DFT results

Calculations on the (110) surface of Bi2(SeO3)2(SeO4) (C2/c) (ending in half a plane of O over O and Se, from the bulk band edges) with DFT (r2SCAN) yield an ionization potential of 7.31 eV.
Calculations on interstitial O in CdMoTeO6 (P-421m) (in the growth that favours it most) with r2SCAN+rVV10 with HSE06 band edges yield a formation energy with Fermi level in mid gap of 2.31 eV.
Calculations on the (110) surface of LaYV2O8 (I-4m2) (ending in 2 O over LaV, from the bulk band edges) with hybrid DFT (HSE06) yield an ionization potential of 8.23 eV.
Calculations on HgSeCl (No. 2) with hybrid DFT (HSE06) yield a calculated layer band gap of 2.03 eV.
With DFT (r2SCAN), we obtain for Sr₂Pt₃AuSi₄(001) surface (No. 115) (outermost layer Sr, subsurface Pt and, on the other side, outermost layer Si, subsurface PtAu) a mean surface energy of 1.13 J/m² and a mean tensile surface stress averaged over directions of -0.8 N/m.
With r2SCAN with HSE06 band edges, we obtain for a Co_Cu center in LaCuS₂ (No. 14) a unpaired electrons (charge +1) of 3, a unpaired electrons (charge 0) of 2 and a unpaired electrons (charge -1) of 1.
Calculations on double perovskite Ba₂CaOsO₆(111) surface (outermost layer a half layer of Ca, subsurface Ba) with DFT (r2SCAN) yield an outer atoms move out from slab middle (Ca) of -0.16 Å.
Calculations on interstitial F next to interstitial F in bixbyite In2O3 (Ia-3) with hybrid DFT (HSE06) (remark: F_i–F_i(+1) can rearrange into a lower defect; F_i–F_i can rearrange into a lower defect; F_i(+1) can rearrange into a lower defect; F_i can rearrange into a lower defect) yield a binding energy (positive if they attract) (Fermi level at the host's own trapped hole's level) of -0.01 eV.